| formula | case | functional | remark | surface stress f along the 5.04 Å cell axis (f > 0 for tension) [N/m] | in-plane surface stress normal to the 5.04 Å lattice vector (positive = tensile) [N/m] | surface shear stress magnitude along the 5.04 Å cell vector [N/m] |
|---|---|---|---|---|---|---|
| freestanding HfO2 membrane with (112) faces and 8 cation layers, derived from the tetragonal P42/nmc polymorph | both surfaces with 2 × (2 F in place of one O) per 36 Å² cell each, indexed to a 3.6 Å × 3.6 Å × 5.2 Å cell | r2SCAN+rVV10 | not checked against measurements; it may have no barrier to the lower form; only metastable | -1.26 | -0.55 | 0.26 |